DFT results

harmonic transition-state theory on rev-vdW-DF2 gives PH* + * → H* + P* on Mo(110), with * a surface site (remark: this method missed its lab check on barriers) a log10 of the forward rate constant in s⁻¹ at 200 °C of 12.0, a log10 of the forward rate constant in s⁻¹ at 300 °C of 12.2, a log10 of the forward rate constant in s⁻¹ at 400 °C of 12.3 and a log10 of the site-normalized backward rate constant in s⁻¹ at unit coverages, 300 °C of 5.3.
harmonic transition-state theory on optB88-vdW//rev-vdW-DF2 gives acac_ad + HCOOH_ad → Hacac_ad + HCOO_ad on the (111) surface of Ir (Hacac: acetylacetone (enol), acac: acetylacetonate) (remark: the same calculation in rev-vdW-DF2 missed its lab check on barriers) a log10 of the forward reaction rate per site in s⁻¹ at unit coverages and 200 °C of 12.5, a log10 of the forward reaction rate per site in s⁻¹ at unit coverages and 300 °C of 12.5, a log10 of the forward reaction rate per site in s⁻¹ at unit coverages and 400 °C of 12.5 and a log10 of the site-normalized backward rate constant in s⁻¹ at unit coverages, 300 °C of 9.1.
harmonic transition-state theory on r²SCAN+rVV10//rev-vdW-DF2 predicts that decomposition of adsorbed CHCN to adsorbed CH and adsorbed CN on the Cu(111) surface (remark: the same calculation in rev-vdW-DF2 missed its lab check on barriers) has a log10 of the forward rate constant in s⁻¹ at 200 °C of -3.3, a log10 of the forward rate constant in s⁻¹ at 300 °C of -0.3, a log10 of the forward rate constant in s⁻¹ at 400 °C of 1.8 and a log10 of the site-normalized backward rate constant in s⁻¹ at unit coverages, 300 °C of 4.9.
harmonic transition-state theory on r²SCAN+rVV10//rev-vdW-DF2 predicts that the elementary step cyclo[CH(SiH2)CHCHCHCH]* ⟶ cyclo[CH(SiH)CHCHCHCH]* + H* on the Si-terminated (111) facet of TiSi2 in the C54 structure (remark: the same calculation in rev-vdW-DF2 missed its lab check on barriers) has a log10 of the forward rate constant in s⁻¹ at 200 °C of 9.5, a log10 of the forward rate constant in s⁻¹ at 300 °C of 10.1, a log10 of the forward rate constant in s⁻¹ at 400 °C of 10.6 and a log10 of the site-normalized backward rate constant in s⁻¹ at unit coverages, 300 °C of 7.1.
harmonic transition-state theory on RPBE//rev-vdW-DF2 gives the reaction OSiO* → SiO* + O* on Rh(211) a log10 of the forward rate constant in s⁻¹ at 200 °C of -2.2, a log10 of the forward rate constant in s⁻¹ at 300 °C of 0.5, a log10 of the forward rate constant in s⁻¹ at 400 °C of 2.4 and a log10 of the site-normalized backward rate constant in s⁻¹ at unit coverages, 300 °C of 1.7.
harmonic transition-state theory on r²SCAN+rVV10//rev-vdW-DF2 gives the reaction CH2CO* → CH2* + CO* on Ru(10-11) (remark: the same calculation in rev-vdW-DF2 missed its lab check on barriers; the saddle is mainly another motion than the bond's breaking) a log10 of the forward rate constant in s⁻¹ at 200 °C of 4.8, a log10 of the forward rate constant in s⁻¹ at 300 °C of 6.4, a log10 of the forward rate constant in s⁻¹ at 400 °C of 7.5, a log10 of the site-normalized backward rate constant in s⁻¹ at unit coverages, 300 °C of -0.8 and a log₁₀ of the surface reaction probability per collision from the gas phase at 300 °C of 0.0.
harmonic transition-state theory on optB88-vdW//rev-vdW-DF2 gives the reaction Ru(dmbd)(CO)2* → Ru(CO)2* + dmbd* on Al-terminated RuAl(100) (dmbd: 2,3-dimethylbutadiene) (remark: the same calculation in rev-vdW-DF2 missed its lab check on barriers; the saddle is mainly another motion than the bond's breaking) a log10 of the forward rate constant in s⁻¹ at 200 °C of 5.4, a log10 of the forward rate constant in s⁻¹ at 300 °C of 6.7, a log10 of the forward rate constant in s⁻¹ at 400 °C of 7.5 and a log10 of the site-normalized backward rate constant in s⁻¹ at unit coverages, 300 °C of -1.2.
harmonic transition-state theory on optB88-vdW//rev-vdW-DF2 predicts that dissociation of adsorbed SiH3OH into SiH2OH* and H* on Si-terminated Mo5Si3(110) (remark: the same calculation in rev-vdW-DF2 missed its lab check on barriers; only an estimate, as no saddle converged) has a log10 of the forward rate constant in s⁻¹ at 200 °C of 10.3, a log10 of the forward rate constant in s⁻¹ at 300 °C of 10.8, a log10 of the forward rate constant in s⁻¹ at 400 °C of 11.1, a log10 of the site-normalized backward rate constant in s⁻¹ at unit coverages, 300 °C of 4.7 and a log₁₀ of the surface reaction probability per collision from the gas phase at 300 °C of 0.0.
harmonic transition-state theory on RPBE//rev-vdW-DF2 gives the reaction CH3N(CH3)CH2CHNCH3* → CH3N(CH3)CH2CNCH3* + H* on Si-terminated CoSi2(111) a log10 of the forward rate constant in s⁻¹ at 200 °C of 9.4, a log10 of the forward rate constant in s⁻¹ at 300 °C of 10.0, a log10 of the forward rate constant in s⁻¹ at 400 °C of 10.5, a log10 of the site-normalized backward rate constant in s⁻¹ at unit coverages, 300 °C of 7.5 and a log₁₀ of the surface reaction probability per collision from the gas phase at 300 °C of -7.5.
harmonic transition-state theory on optB88-vdW//rev-vdW-DF2 predicts that the reaction EtCpH* → (EtCp)* + H* on Ni-terminated δ-Ni2Si(100) (axes b < a < c) (EtCpH: 1-ethylcyclopentadiene) (remark: the same calculation in rev-vdW-DF2 missed its lab check on barriers) has a log10 of the forward rate constant in s⁻¹ at 200 °C of 5.3, a log10 of the forward rate constant in s⁻¹ at 300 °C of 6.8, a log10 of the forward rate constant in s⁻¹ at 400 °C of 7.8, a log10 of the site-normalized backward rate constant in s⁻¹ at unit coverages, 300 °C of 7.6 and a log₁₀ of the surface reaction probability per collision from the gas phase at 300 °C of 0.0.
harmonic transition-state theory on rev-vdW-DF2 predicts that the reaction SiHBr2* → SiHBr* + Br* on Si-terminated TaSi2(10-12) (remark: this method missed its lab check on barriers; no saddle was found on the path) has a log10 of the forward rate constant in s⁻¹ at 200 °C of 12.9, a log10 of the forward rate constant in s⁻¹ at 300 °C of 13.1 and a log10 of the forward rate constant in s⁻¹ at 400 °C of 13.1.
harmonic transition-state theory on RPBE//rev-vdW-DF2 predicts that the dissociation of adsorbed CoH(PF2) into adsorbed Co(PF2) and H on the Al/Co-terminated CoAl(110) surface has a log10 of the forward rate constant in s⁻¹ at 200 °C of 12.3, a log10 of the forward rate constant in s⁻¹ at 300 °C of 12.4, a log10 of the forward rate constant in s⁻¹ at 400 °C of 12.5 and a log10 of the site-normalized backward rate constant in s⁻¹ at unit coverages, 300 °C of 11.3.